## LaTiNbO6 (C2)
r²SCAN results
remark: signs depend on the cell's orientation
piezoelectric modulus e$_{14}$: 0.04 C/m2
piezoelectric modulus e$_{16}$: 0.02 C/m2
piezoelectric modulus e$_{21}$: 0.02 C/m2
piezoelectric modulus e$_{22}$: 0.02 C/m2
piezoelectric modulus e$_{23}$: -0.03 C/m2
piezoelectric modulus e$_{25}$: 0.05 C/m2

## AlCdSbTe (R3m)
r2SCAN+rVV10 and r2SCAN results
remark: signs depend on the cell's orientation
piezoelectric modulus e$_{15}$: 0.02 C/m2
piezoelectric modulus e$_{22}$: 0.00 C/m2
piezoelectric modulus e$_{31}$: 0.01 C/m2
piezoelectric modulus e$_{33}$: 0.10 C/m2

## Sn$_{4}$OF$_{6}$ (P2$_{1}$2$_{1}$2$_{1}$)
r²SCAN results
remark: signs depend on the cell's orientation
piezoelectric modulus e$_{14}$: -0.08 C/m2
piezoelectric modulus e$_{25}$: -0.06 C/m2
piezoelectric modulus e$_{36}$: -0.24 C/m2

## CuPN$_{2}$ (I$\bar{4}$2d)
r²SCAN results
remark: signs depend on the cell's orientation
piezoelectric modulus e$_{14}$: 0.19 C/m2
piezoelectric modulus e$_{36}$: 0.11 C/m2